{"formula": "bare Pnma-NiSi(010) (shortest cell edge along b)", "case": "surface Ni atom (bonded to 4 Si, and to 2 C of the adsorbate; 0.2 Å above the adsorbate-free surface's top heavy atom) beside reacted Pt(MeCp)Me3 (split into C2H6Pt (on Ni and Si), C6H7 (on Ni and Si) and CH3 (on Si)), coverage 0.89 × 10¹⁴ cm⁻²", "xc": "PBEsol ΔSCF on r2SCAN+rVV10 geometries", "remark": "its lab check passed, but had no case like this; the thin slab distorts; the surface is metastable, as it has a lower form; other products may be lower", "binding energy offset of the nickel 2p3/2 photoemission peak from the substrate's own peak [eV]": -0.71}
{"formula": "atomic F on the Ni-terminated δ-Ni2Si(100) surface", "case": "with b < a < c, F loading of 1.9 atoms/nm², in its most stable site", "xc": "rev-vdW-DF2", "max. host atom displacement [Å]": 0.17, "host-lattice distortion energy E_dist [eV]": 0.13}
{"formula": "clean β-Ga₂O₃(010) slab", "case": "Br atom (bonded to 2 Ga of the surface) of reacted HBr (split into Br (on Ga) and H (on O)), coverage 0.73 × 10¹⁴ cm⁻²", "xc": "PBEsol ΔSCF on r2SCAN+rVV10 geometries", "remark": "not checked against measurements; the surface is metastable, as it has a lower form; other products may be lower", "Br 3d5/2 core-level shift (CLS) from the line of Br bound to H in gas-phase HBr [eV]": -1.63}
{"formula": "amorphous 10:1:1 indium-gallium-zinc oxide", "case": "H atom (of a hydroxyl; nearest O at 0.968 and 2.60 Å; its O has In at 2.15 Å (which has 5 O), In at 2.16 Å (5 O), In at 2.33 Å (6 O)) at interstitial H (charge +1; as a hydroxyl; nearest metals In at 2.7 Å, In at 2.7 Å, In at 2.9 Å, Zn at 3.1 Å and In at 3.1 Å)", "xc": "DFT-r2SCAN", "remark": "such values missed their lab check, which had only other elements; a learned potential made the glass", "²H quadrupole coupling constant C_Q [MHz]": 0.293, "quadrupole asymmetry parameter η": 0.04}
{"formula": "reaction SiH2I2* → SiH2I* + I* on Si-terminated MnP-type RhSi(011) (axes b < a < c) precovered with 4.4 PF3 per nm²", "case": "slab cell with a surface area of 1.58 nm²", "xc": "RPBE//rev-vdW-DF2", "remark": "the reactant is unbound in this method, so this means little", "activation barrier relative to the adsorbed reactant [eV]": 2.33}
{"formula": "product complex of the gas-phase silylation Rh(Me-amd)(CO)2 + Si2H6 → Rh(SiH3)(CO)2 + SiH3N(C(CH3)(NCH3))(CH3)", "case": "singlet; Me-amd: N,N'-dimethylacetamidinate", "xc": "r2SCAN-D4//ωB97X-D3(BJ)", "remark": "not checked against measurements", "enthalpy change from the free reactants at 298 K [kJ mol⁻¹]": -83.8}
{"formula": "reaction HI* → H* + I* on Mo(110) precovered with 2.3 (Cp) per nm²", "case": "slab cell with a surface area of 1.75 nm²", "xc": "harmonic transition-state theory on r2SCAN+rVV10//rev-vdW-DF2", "remark": "the same calculation in rev-vdW-DF2 missed its lab check on clean surfaces' barriers; the saddle is mainly another motion than the bond's breaking", "log₁₀ of the forward rate constant kf (s⁻¹) at 200 °C": 12.6, "log₁₀ of the forward rate constant kf (s⁻¹) at 300 °C": 12.7, "log₁₀ of the forward rate constant kf (s⁻¹) at 400 °C": 12.7, "base-10 logarithm of the per-site reverse rate constant in s⁻¹ at 300 °C and unit coverages": -11.2}
{"formula": "C", "sg": "Fd-3m", "case": "S on C's site next to S on C's site, charge -1, spin 1/2, about Cs symmetry, nucleus: C with 4 C at 1.54 to 1.56 Å, 3.97 Å from the atom with the most spin", "xc": "DFT-HSE06", "isotropic ¹³C hyperfine coupling constant [MHz]": 21.4, "anisotropic ¹³C HFC A_aniso (A∥ = A_iso + 2A_aniso) [MHz]": 1.84, "integrated spin magnetization in the atom's Voronoi volume [electrons]": 0.015, "s-projected spin magnetization within the atom's PAW sphere [electrons]": 0.003, "p-orbital spin population in the atom's PAW sphere [electrons]": 0.009}
{"formula": "Ga-site-doped GaAs (F-43m) with 6.9×10²⁰ Zr atoms per cm³ (3.12% of that sublattice)", "case": "neutral dopants in a periodic supercell, undoped r2SCAN lattice parameters", "xc": "DFT-r2SCAN", "average linear lattice strain if the cell were allowed to relax [%]": 0.329, "dopant lattice expansion coefficient β = (Δa/a)/N [Å3]": 4.79}
{"formula": "the reaction Mo((CH3)3CN)2* → Mo(CH3C(CH2)(CH3)N)((CH3)3CN)* + H* on Mo/Si-terminated tetragonal MoSi2(110)", "xc": "harmonic transition-state theory on optB88-vdW//rev-vdW-DF2", "remark": "the same calculation in rev-vdW-DF2 missed its lab check on barriers", "log₁₀ of the forward rate constant kf (s⁻¹) at 200 °C": -3.1, "log₁₀ of the forward rate constant kf (s⁻¹) at 300 °C": -0.3, "log₁₀ of the forward rate constant kf (s⁻¹) at 400 °C": 1.6, "base-10 logarithm of the per-site reverse rate constant in s⁻¹ at 300 °C and unit coverages": 0.9}
{"formula": "monoclinic O₂Zr", "sg": "P2₁/c, no. 14", "case": "carbon incorporated on the oxygen sublattice adjacent to strontium incorporated on the zirconium sublattice, charge 0, on the O site with 3 Zr at 2.05 to 2.16 Å, atom: C with 2 O at 1.46 to 1.57 Å, 3 Zr at 2.18 to 2.45 Å and 1 Sr at 2.76 Å, part of the defect", "xc": "PBEsol ΔSCF on r2SCAN geometries", "remark": "such values missed their lab check; less sure, as charge may have moved towards the hole", "C 1s core-level shift with respect to the carbon interstitial in the +4 charge state [eV]": -5.79}
{"formula": "O vacancy with added N near the interface of monoclinic HfO₂(001) on amorphous SiO₂", "case": "5.9 Å from interface 1 in m-HfO₂", "xc": "TASK", "remark": "one site in one model; one charge is only metastable; a nearby site is lower; a lower state of another sort isn't counted; the same calculation in HSE06 missed its lab check", "+5/+4 transition energy with respect to the valence-band top of monoclinic HfO₂ [eV]": -0.03}
{"formula": "N DB with two Si back bonds near the Si₃N₄/GaN interfaces on the polar faces", "case": "2.4 Å into the amorphous Si3N4 from interface 2, the N face, (000-1), of GaN against Si3N4, total charge 0, reaction: N• + H2 → N-H + H", "xc": "LC-ωPBE", "remark": "one path at one site in one model; not checked against measurements", "ΔE(∞), reactants and products each at infinite separation [eV]": 0.16}
{"formula": "H transfer from adsorbed SiH₂I₂ to the surface, leaving adsorbed SiHI₂, on Si-terminated C54-TiSi₂(111) already bearing 4.4 CH₃CH(CH₃)O per square nanometer", "case": "slab cell with a surface area of 1.36 nm²", "xc": "rev-vdW-DF2", "remark": "this method missed its lab check on clean surfaces' barriers; the surface itself rearranges; the layer rearranges into a higher form than its reference, and a lower one may exist; the layer has a lower arrangement that the search missed; counts from the reactant's rearranged layer; the top may be too high, as its layer is in a higher form than the reactant's; the search may have missed a lower arrangement of the layer", "Ea,rev (from separately adsorbed products) [eV]": 1.57}
{"formula": "a-Al₂O₃/a-SiO₂ stack", "case": "O atom (bonded to 3 Al at 1.78 to 1.89 Å; 3.0 Å from the defect's centre; 3.1 Å into the amorphous Al2O3 from the interface) at an O vacancy with added 2 H (charge 0; 1.3 Å into the amorphous Al2O3 from the interface) in a stack", "xc": "HSE06 ΔSCF", "remark": "atoms' shifts narrowly missed their lab check; one small model of the interface", "EB − ⟨EB⟩ for O 1s (average taken inside the amorphous Al₂O₃ without the defect) [eV]": -0.40}
{"formula": "La-doped HfO₂/SiO₂/Si(001)", "case": "added P atom (bonded to 1 O at 1.65 Å and 2 Si at 2.33 Å; 0.3 Å into the Si from the Si/SiO2 interface at the channel's lower face) at a Si dangling bond (backed by two Si and one O) with P in place of the Si (charge 0; 0.3 Å into the Si from the Si/SiO2 interface at the channel's lower face) in a stack", "xc": "DFT-HSE06", "remark": "one small model of the interface", "ground-state intrinsic atomic orbital (IAO) charge on the phosphorus atom [e]": 0.36}
{"formula": "thermal ALD of Al3Ti on Al-terminated Al3Ti(110) from Ti(CH3)Cl3, then AlH3(N(CH3)3)", "case": "doses: 10 Pa for 2 s then 100 Pa for 10 s, with 5 s purges", "xc": "a mean-field microkinetic model on rev-vdW-DF2 (worse than guessing on published processes)", "remark": "this model missed its lab check; growth from the precursor alone may be false; the model has no sink for the precursor's carbon, so any that stays limits growth; saturation is unsure, as dense layers rebuild the surface; the cycles deposit an excess of the co-reactant's metal, off the film's composition, with solid Al4C3 favoured; the amount may depend on the film's assumed reach; the co-reactant alone keeps depositing its own metal", "net Al GPC at 200 °C [atoms/nm²]": 1.1e+07, "net Ti GPC at 200 °C [atoms/nm²]": 5.1}
{"formula": "W2N", "sg": "I41/amd", "case": "free-standing 1.18 nm thick (001) film, 18 atomic layers, both faces W-terminated and cut 0.14 Å above the next N layer", "xc": "PBEsol on rescaled r2SCAN geometries", "remark": "this method missed its lab check on elements' work functions", "WF [eV]": 4.13}
{"formula": "rutile GeO₂", "sg": "P4₂/mnm, no. 136", "case": "silver incorporated on the germanium sublattice, charge 0, spin 1/2, about D2h symmetry, nucleus: O with 3 Ge at 1.86 to 1.89 Å, 4.38 Å from the atom with the most spin, mean of 2 alike", "xc": "PBEsol on HSE06 geometries", "¹⁷O A_iso [MHz]": -18.0, "anisotropic ¹⁷O hyperfine coupling constant b (A∥ = a + 2b) [MHz]": -4.49, "¹⁷O NQCC [MHz]": 7.71, "integrated spin magnetization in the atom's Voronoi volume [electrons]": 0.026}
{"formula": "amorphous In-Zn oxide (In:Zn = 2:1)", "case": "In atom (bonded to 4 O; 3.67 Å from the defect) at an O vacancy with one H 2.5 Å away (charge -1; as H on metal; the missing O was bonded to 4 In; the metals nearest to the vacant site are In at 1.6 Å, In at 1.9 Å, In at 2.4 Å, In at 2.6 Å and Zn at 3.6 Å)", "xc": "LAK on r2SCAN geometries", "remark": "such values missed their lab check, which had only other elements; a learned potential made the glass; it may ionize in a larger cell; metals trap two of the electrons, and in HSE06 such forms are almost never as stable as charge +1", "QCC C_Q for In-115 [MHz]": 350}
{"formula": "loss of one O atom from adsorbed HCHO to the Rh(111) surface, leaving CH₂* and O*, at a CO precoverage of 9.9 per nm²", "case": "slab cell with a surface area of 1.01 nm²", "xc": "harmonic transition-state theory on r2SCAN+rVV10//rev-vdW-DF2", "remark": "the same calculation in rev-vdW-DF2 missed its lab check on clean surfaces' barriers; the slab's lower magnetic state isn't used", "log₁₀ of the forward rate constant kf (s⁻¹) at 200 °C": -3.3, "log₁₀ of the forward rate constant kf (s⁻¹) at 300 °C": -0.6, "log₁₀ of the forward rate constant kf (s⁻¹) at 400 °C": 1.3, "base-10 logarithm of the per-site reverse rate constant in s⁻¹ at 300 °C and unit coverages": 1.6, "log10 γ (reaction probability per gas-phase collision with the surface, no blocking by the layer, 300 °C)": -8.7}
{"formula": "diamond-cubic Ge", "case": "iridium at a substitutional site, neutral charge state, 1 unpaired electron, defect concentration 1 × 10²⁰ cm⁻³", "xc": "PBEsol (partly with r2SCAN force constants) + T-matrix and Boltzmann transport", "remark": "the same calculation in r2SCAN missed its lab check; leaves out scattering by the defect's spin or reorientation; from a small supercell, whose images affect the defect strongly; the host's gap nearly or wholly closes in this functional; sensitive to a small gap between the defect's levels", "κL reduction at 300 K [%]": 48, "increase in inverse thermal conductivity at 300 K [m K/kW]": 19}
{"formula": "amorphous In-Zn oxide (In:Zn = 1:2)", "case": "O atom (bonded to 2 In and 3 Zn; 3.57 Å from the defect) at interstitial H (charge -1; as a hydroxyl; nearest metals Zn at 2.4 Å, Zn at 2.4 Å, Zn at 2.4 Å, Zn at 2.4 Å and In at 2.5 Å)", "xc": "DFT-r2SCAN", "remark": "not checked against measurements; a learned potential made the glass; it may ionize in a larger cell; metals trap two of the electrons, and in HSE06 such forms are almost never as stable as charge +1; without the cell's charged background, about 0.2 eV higher per unit of positive charge; with the core hole its sign may differ", "initial-state O 1s core-level binding energy shift relative to the O average in the defect-free film [eV]": -0.07, "initial-state contribution to the O 1s binding energy shift, referenced to the same atom with no defect present [eV]": 0.04}
{"formula": "hydrolytic cleavage of the silicon–germanium bond of the SiGe model compound Si(GeH₃)(OH)₂-GeH₃ by H2O in an aqueous medium", "case": "associative reaction in pure water with 6 more waters included explicitly", "xc": "ωB97M-V/SMD//B3LYP-D4", "remark": "this method missed its lab check; ωB97M-V's barriers for Ge and SiGe are far above those from measured etch rates", "contribution of the gas-phase electronic energy to Δ‡G at T = 25 °C [kJ mol⁻¹]": 14.1, "continuum solvation correction ΔΔG_solv to the free-energy barrier at 25 °C [kJ mol⁻¹]": -7.9, "ZPE correction to the activation free energy at 25 °C [kJ mol⁻¹]": 10.1, "thermal enthalpy component of the free energy barrier at 25 °C [kJ mol⁻¹]": -6.7, "entropic contribution (−TΔS‡) to the Gibbs free energy of activation at 25 °C [kJ mol⁻¹]": 64.2}